Formula; Symmetry; Theory; Formation energy [eV per atom]
CsInTe2; Ama2; PET-OMAD-S (machine-learned potential); -0.66